Computed values

| compound | symmetry | system | method | remark | result |
|---|---|---|---|---|---|
| hydroxylated monoclinic ZrO2(-111), with 4.5 bridging OH per nm² | - | surface O atom (bonded to 3 Zr, and to Zr of the adsorbate; 0.9 Å below the adsorbate-free surface's top heavy atom) beside the adsorbed product of the step O-Zr(C5H5)(NMe2)2* + H2O → O-Zr(C5H5)(NMe2)(OH)* + HNMe2 (earlier: ZrCp(NMe2)3 binds at O-H and loses NMe2 as HNMe2), coverage 0.75 per nm² | PBEsol ΔSCF on r2SCAN+rVV10 geometries | its lab check passed, but had no case like this; the product may have lower forms | O 1s core-electron binding energy (CEBE) from the adsorbate-free substrate's vacuum level on a scale anchored to one measured line 534.78 eV; O 1s BE shift from the substrate signal -0.05 eV |
| dissociative electron attachment to gas-phase FeO yielding O⁻ and Fe | - | - | B2GP-PLYP-D3(BJ)//ωB97X-D3(BJ) | not checked against measurements | thermodynamic threshold (T = 0 K) 1.99 eV |
| gaseous Rh(allyl)(CO)2 | - | name: (allyl)dicarbonylrhodium | binary-encounter-Bethe (BEB) theory on Hartree-Fock orbitals with an ωB97M-V threshold | not checked against measurements; Hartree-Fock's electronic state may differ from DFT's | σ_ion (total, electron impact, 50 eV) 16.9 Å²; σ_ion (total, electron impact, 70 eV) 18.2 Å²; σ_ion (total, electron impact, 100 eV) 18.1 Å²; σ_ion (total, electron impact, 200 eV) 15.0 Å²; σ_ion (total, electron impact, 500 eV) 9.08 Å²; σ_ion (total, electron impact, 1000 eV) 5.59 Å² |
| low-density amorphous InGaZnO₄ (5.53 g/cm³) | - | O atom (bonded to 1 Ga and 2 Zn at 1.85 to 1.91 Å), quenched sample no. 8, free of defects | r2SCAN with semicore states | such values missed their lab check; a learned potential made the glass; the sign means little, as η is near 1 | ¹⁷O C_Q 5.19 MHz |
| HfZrO4 | Pc | S on O's site, polar orthorhombic phase, Hf and Zr in alternate (001) planes, charge 0, on the O site with 2 Hf at 2.04 to 2.14 Å and 1 Zr at 2.17 Å, atom: Hf with 6 O at 2.06 to 2.24 Å and 1 S at 2.35 Å, 2.4 Å from the defect | r2SCAN ΔSCF | such values missed their lab check, which had only other elements; the frozen core may make Hf's shifts 10 to 20% too large | Hf 4f binding energy shift with respect to the pristine bulk -0.40 eV; initial-state contribution to the Hf 4f core-level shift relative to the perfect crystal -0.25 eV; final-state contribution to the Hf 4f core-level shift relative to the perfect crystal -0.15 eV |
| non-crystalline In–Ga–Zn oxide with [In]:[Ga]:[Zn] = 4:1:1 | - | O atom (bonded to 1 In, 1 Ga and 2 Zn; 3.25 Å from the defect) at interstitial H (charge +1; as a hydroxyl; nearest metals In at 2.3 Å, In at 2.6 Å, Zn at 2.6 Å, In at 2.6 Å and In at 2.8 Å) | DFT (r2SCAN) | such values missed their lab check; a learned potential made the glass | ¹⁷O C_Q 3.74 MHz; electric field gradient asymmetry parameter 0.57 |
| amorphous SiO₂ with a surface Si-CH₃ density of 4.1 nm⁻² | - | O atom (in C7H6O; bonded to C, and to Si of the surface) of reacted benzaldehyde (turned into C8H9O (with CH3 from the slab, on Si)), surface concentration Γ = 0.69 nm⁻² | HSE06 ΔSCF on r2SCAN+rVV10 geometries | not checked against measurements; one small patch, and a learned potential made the glass; other products may be lower | core-level O 1s binding-energy shift (relative to O bonded to C in gaseous benzaldehyde) -0.61 eV |
| gamma-indium monoselenide | R3m | B_Se defect, Wyckoff 3a site, 3-fold coordinated by In, mean neighbour distance 2.65 Å | r2SCAN+rVV10 with HSE06 band edges | - | zero-phonon line for electron capture in charge state 0 0.77 eV; Franck–Condon relaxation energy on electron trapping by the 0 charge state 0.28 eV; avg. phonon energy (e⁻ capture at q = 0) 25 meV; Huang–Rhys factor S (lower bound, electron capture, q = 0) 11.3; classical energy barrier to non-radiative electron capture by the defect in charge state 0 0.22 eV; emission linewidth at 300 K for electron capture by the 0 charge state 0.29 eV |